- (CH3)3CN* → CH3C(CH2)(CH3)N* + H* on Mo(110): harmonic transition-state theory on optB88-vdW//rev-vdW-DF2 (remark: the same calculation in rev-vdW-DF2 missed its lab check on barriers) 200 °C forward rate constant, log10(k/s⁻¹) 4.1, 300 °C forward rate constant, log10(k/s⁻¹) 5.6, 400 °C forward rate constant, log10(k/s⁻¹) 6.7, log10 of the reverse rate constant in s⁻¹ at 300 °C, per site at unit coverages 3.9
- reaction of adsorbed HI with adsorbed O to form adsorbed OH and adsorbed I on ruthenium (0001): harmonic transition-state theory on RPBE//rev-vdW-DF2 log10 of the forward rate constant in s⁻¹ at 200 °C, per site at unit coverages 11.6, log10 of the forward rate constant in s⁻¹ at 300 °C, per site at unit coverages 11.7, log10 of the forward rate constant in s⁻¹ at 400 °C, per site at unit coverages 11.8, log10 of the reverse rate constant in s⁻¹ at 300 °C, per site at unit coverages -0.6